| crystal | symmetry | functional | shear modulus [GPa] | Young's modulus [GPa] |
|---|---|---|---|---|
| orthorhombic EuRhAs | Pnma, no. 62 | r²SCAN | 43 | 110 |